formula	system	method	remark	mean polar off-centring of titanium along the a axis [angstrom]	b component of the average Ti polar displacement [angstrom]	site-averaged Ti polar displacement δ<sub>c</sub> [angstrom]
perovskite BaTiO<sub>3</sub> with 1 Y_Ti and 1 Nb_Ti substitutions in 8 formula units	zero-stress geometry with Cm symmetry, lowest-energy atomic arrangement found, axes chosen so that a<sub>pc</sub> ≤ b<sub>pc</sub> ≤ c<sub>pc</sub>	LDA	not checked against measurements; includes local shifts around the defects	0.087	0.087	0.167